First-principles data

formula; symmetry; case; method; total magnetic moment per atom [μB per atom]
Hf1 Se5 Te1 V1 Zr1; P1; -; HISS; 0.17
(11-20) La2 Mg1 Mn1 O6 surface; R-3; 11.0 Å thin film; r2SCAN+rVV10; 0.30